Compound & Space group & Functional & Result \\
\hline
CsLi2CeBr6 & R-3, #148 & r2SCAN+U & Vzz at the Cs nucleus -7.05 ×10²¹ V/m²; Cs quadrupolar asymmetry parameter ηQ 0.00; absolute value of the nuclear quadrupole coupling constant of cesium 0.585 MHz; highest zero-field quadrupole resonance frequency of the Cs nuclei 0.125 MHz; Vzz at the Li nucleus 0.00 ×10²¹ V/m²; Vzz at the Br nucleus 3.16 ×10²¹ V/m² \\
C4H16CaCl2N8O4 & P21/c, #14 & r2SCAN+rVV10 & average electron effective mass 0.99 mₑ \\
C14H13Cl2NO2S & P-1 & r2SCAN+rVV10 shifted to the HSE06 gap & refractive index extrapolated to infinite wavelength 1.79; optical permittivity ε_opt 3.20; n at 589 nm 1.83; long-wavelength Δn 0.317; birefringence (λ = 589 nm) 0.355; Abbe number 23 \\
Ti2FeIr2AuAl2 & P-4m2, #115 & r²SCAN & minimum Ti–Fe interatomic distance 2.59 angstrom; minimum Ti–Ir interatomic distance 2.59 angstrom; minimum Fe–Al interatomic distance 2.62 angstrom; minimum Ir–Al interatomic distance 2.62 angstrom; minimum Au–Al interatomic distance 2.70 angstrom \\
Ir2CuZn8 & Immm, #71 & r²SCAN & average Ir Bader charge -1.14 e; average Cu Bader charge -0.14 e; average Zn Bader charge 0.30 e \\
C21H14O2Se & P1, #1 & r2SCAN+SOC & spin-orbit-induced spin splitting in the valence band 5 meV; conduction-band spin splitting Δc 0.00 meV \\
Rb2EuF6 & P-3m1, #164 & r²SCAN & effective hole mass parallel to the ab plane 5.0 mₑ \\
Au3SnSb2 & I4/mmm, #139 & r²SCAN & C11 119 GPa; C12 106 GPa; C13 38.9 GPa; C33 128 GPa; C44 9.1 GPa; C66 63.0 GPa \\